Calculated properties

optB88-vdW run on PbSi3C3Sn (R3m), sheet, 1 layer finished: electronic density of states near the Fermi level (within about 0.2 eV) = 0.225 states/eV per atom
DFT-PBE run on ordered PtGe₀.₅Si₀.₅ (P4mm), (1 1 0)-oriented surface, 9.8 Å film (remark: doubtful) finished: electronic density of states near the Fermi level (within about 0.2 eV) = 0.165 states/eV per atom
DFT-PBE run on ordered Zr₀.₅Hf₀.₅N (P4/mmm), (1 1 0)-oriented surface, 9.0 Å film finished: electronic density of states near the Fermi level (within about 0.2 eV) = 0.383 states/eV per atom
DFT-PBE run on LiNiSSe (P3m1), (112̄0)-oriented surface, 3.5 Å film finished: electronic density of states near the Fermi level (within about 0.2 eV) = 0.626 states/eV per atom
DFT-PBEsol run on WC-type MoN (P-6m2) finished: electronic density of states near the Fermi level (within about 0.2 eV) = 0.531 states/eV per atom, mean carrier speed at the Fermi energy = 6.425 10⁵ m/s
DFT-PBEsol run on Ni2Ga3 (P-3m1), (0001) surface, 9.8 Å film finished: electronic density of states near the Fermi level (within about 0.2 eV) = 0.360 states/eV per atom
r²SCAN+rVV10 run on ZrSnS2Se2 (Pm), sheet, 3 layers finished: electronic density of states near the Fermi level (within about 0.2 eV) = 0.122 states/eV per atom
DFT (r2SCAN) run on TaMn₂ (P6₃/mmc), (101̄0)-oriented surface, 8.2 Å film (remark: doubtful) finished: electronic density of states near the Fermi level (within about 0.2 eV) = 1.346 states/eV per atom
DFT (LDA) run on WCSe (Pmn21) finished: electronic density of states near the Fermi level (within about 0.2 eV) = 0.348 states/eV per atom
PW91 run on ordered WSi₁.₅Ge₀.₅ (Amm2), (0 1 0)-oriented surface, 4.6 Å film (remark: doubtful) finished: electronic density of states near the Fermi level (within about 0.2 eV) = 0.764 states/eV per atom
DFT-PBEsol run on hcp Ru (P63/mmc), (0001) surface, 8.5 Å film finished: electronic density of states near the Fermi level (within about 0.2 eV) = 1.200 states/eV per atom
DFT-PBEsol run on NbW₂Mo₃ (Amm2) finished: electronic density of states near the Fermi level (within about 0.2 eV) = 0.479 states/eV per atom
DFT-PBEsol run on Nb₂CSb MAX phase, (112̄0)-oriented surface, 5.0 Å film finished: electronic density of states near the Fermi level (within about 0.2 eV) = 0.693 states/eV per atom
revPBE run on AuAg (Pmmn), (0 1 0)-oriented surface, 6.1 Å film finished: electronic density of states near the Fermi level (within about 0.2 eV) = 0.350 states/eV per atom
DFT (LDA) run on beta-zirconium monosilicide (Cmcm), (0 1 0)-oriented surface, 9.9 Å film finished: electronic density of states near the Fermi level (within about 0.2 eV) = 0.938 states/eV per atom
rVV10 run on W2MoSi6 (Fmmm), (001) surface, 20.4 Å film finished: electronic density of states near the Fermi level (within about 0.2 eV) = 0.325 states/eV per atom
DFT-PBE run on NaCl-type scandium monosulfide finished: electronic density of states near the Fermi level (within about 0.2 eV) = 0.509 states/eV per atom, mean carrier speed at the Fermi energy = 7.475 10⁵ m/s
rev-vdW-DF2 run on vanadium carbide, (001) thin film, about 8 Å thick, with Ti for the outermost V finished: electronic density of states near the Fermi level (within about 0.2 eV) = 0.351 states/eV per atom
PBE+D3(BJ) run on La₂TeI₂ (R3̄m), 2D sheet, 1 layer finished: electronic density of states near the Fermi level (within about 0.2 eV) = 0.496 states/eV per atom
r²SCAN+rVV10 run on Ni3Bi4 (C2/m) finished: electronic density of states near the Fermi level (within about 0.2 eV) = 0.436 states/eV per atom
DFT (LDA) run on 4H-niobium diselenide, 2D sheet, 2 layers finished: electronic density of states near the Fermi level (within about 0.2 eV) = 0.865 states/eV per atom
rev-vdW-DF2 run on CoNiGe₂ (Pmc2₁) finished: electronic density of states near the Fermi level (within about 0.2 eV) = 0.372 states/eV per atom
WC run on Ti₂CuAl (Pmmm), (1 1 0)-oriented surface, 6.9 Å film finished: electronic density of states near the Fermi level (within about 0.2 eV) = 1.164 states/eV per atom
DFT (LDA) run on Pt2Si3 (P63/mmc), (0001) surface, 6.0 Å film (remark: doubtful) finished: electronic density of states near the Fermi level (within about 0.2 eV) = 0.365 states/eV per atom